α-cristobalite SiO₂(101) slab bearing 4.9 single silanols (≡Si-OH) per square nanometer of surface, band of the antisymmetric Si-O stretch of O bonded to two Si (one mode per cell) at the reacting site before the step O-SiMe3* + MoO2Cl2 → O-MoO2Cl* + SiMe3Cl (earlier: SiMe3(NMe2) binds at O-H and loses NMe2 as HNMe2), in-plane cell area of 1.6 nm² by PBEsol (remark: such values missed their lab check in r2SCAN+rVV10) → wave number (harmonic) 1056 cm-1